Q: What does r²SCAN give for YScVFe3(10-10) (#186)?
A: The surface formation energy is 1.52 J m⁻².